Computed values

RPBE run on Ti adatom on the C49 TiSi2(110) slab terminated by a layer of Si atoms, top atoms shifted to the lowest form found in the cut's own cell (remark: not checked against measurements; its lowest form is Si vacancy plus Ti on Si's site plus 2 × Si adatom; a lower form of the defect may exist; uses lower magnetic states in which it wasn't relaxed; another, rearranged cut of this plane is lower; this form of the face wouldn't be stable in equilibrium) finished: effective formation energy (against the bulk, stoichiometric crystal at 300 °C) = 0.63 eV
GGA-PBEsol run on Si atom adsorbed on Si/W-terminated WSi2(103) (C11b phase), ideal cut (remark: not checked against measurements; this ideal face wouldn't be stable in equilibrium; may not be converged with the cell's size) finished: effective formation energy (against the bulk, stoichiometric crystal at 300 °C) = -0.19 eV